First-principles data

Calculations on PtTiSi (space group F222, orthorhombic) with GGA-PBE yield an enthalpy of formation of -0.57 eV atom⁻¹.